DFT results

| Compound | Space group | System | Theory | Remark | Result |
|---|---|---|---|---|---|
| the gas-phase dissociative electron attachment e⁻ + MoO2ClBr → MoO2Br⁻ + Cl | - | - | r²SCAN-D4//ωB97X-D3(BJ) | not checked against measurements; a ground state's spin is unsure | thermodynamic threshold (T = 0 K) 1.98 eV |
| hexagonal lanthana | No. 164 | Al dopant on a La site, in its lowest form at each charge | r²SCAN | the supercell may bias an open shell's anisotropy; unreliable, as a carrier is only weakly bound; not checked against measurements | algebraically smallest eigenvalue of P_ij, the elastic dipole tensor, in the -1 charge state with E_F at the valence-band edge (positive if the crystal expands) -7.1 eV; second-largest principal value of the elastic dipole tensor P_ij at q = -1 with the Fermi level at the valence band edge (positive sign for expansion) -6.2 eV; largest principal value of the elastic dipole tensor in charge state -1 with the Fermi level at the VBM (positive for lattice expansion) 0.8 eV |
| amorphous multicomponent oxide with In, Ga and Zn cations in a mole ratio of 5:1:6 | - | O atom (neighbours Ga at 2.03 Å (which has 5 O), Zn at 2.07 Å (4 O), In at 2.13 Å (6 O), In at 2.25 Å (5 O); 2.52 Å from the defect) at an O vacancy holding two H (charge 0; as two H on metals; the missing O was bonded to 2 In and 1 Ga; nearest metals Ga at 1.8 Å, In at 2.1 Å, Zn at 3.0 Å, In at 3.2 Å and Zn at 3.4 Å) | HSE06 on r²SCAN geometries | such values missed their lab check; a learned potential made the glass; includes a lasting rearrangement of the glass | electric quadrupole coupling constant C_Q of the O-17 nucleus -2.26 MHz; quadrupolar asymmetry parameter η_Q 0.29 |
| HCOOH* + Cl* -> HCOO* + HCl* on Mo (110) | - | - | RPBE//rev-vdW-DF2 | not checked against measurements | ΔE of reaction with adsorbates at infinite separation 1.20 eV |
| amorphous InGaZnO4 of low density (5.24 g/cm³) | - | O atom (bonded to 1 In, 1 Ga and 1 Zn; 3.16 Å from the defect) at interstitial H (charge -1; as H on metal; nearest metals Zn at 1.6 Å, Zn at 1.7 Å, Ga at 2.7 Å, Zn at 3.1 Å and In at 3.1 Å) | r²SCAN | such values missed their lab check; a learned potential made the glass; usually not the lowest form at this charge | electric quadrupole coupling constant C_Q of the O-17 nucleus 3.58 MHz; quadrupolar asymmetry parameter η_Q 0.86 |
| cassiterite (tin dioxide) | - | Sn vacancy, charge -1, spin 1/2, about C1 symmetry, nucleus: Sn with 6 O at 1.95 to 2.10 Å, 4.43 Å from the atom with the most spin | HSE06 | the state is in doubt; the isotropic part lacks core polarization | a_iso(¹¹⁹Sn) 14.8 MHz; axial component b of the tin-119 hyperfine tensor (A∥ = A_iso + 2b) -0.29 MHz |
| one Mo atom on free-standing monolayer 1H-MoS2 with one S vacancy in the upper face, at 4% biaxial tension | - | where it lands from above | r²SCAN+rVV10 | this method missed its lab check | height above the mid-plane of the sheet 1.84 Å |
| otherwise H-saturated Si(001)(2×1) | - | reaction SbCl3(g) → SbCl2* + Cl* (dissociative adsorption) at the two atoms of one dimer (bare Si and bare Si), 2.36 nm² cell | r²SCAN+rVV10 | - | ZPE correction to the adsorption energy of the unreacted adsorbed state 0.01 eV; ΔE_ZPE of the product state, referenced to the separated reactants 0.04 eV |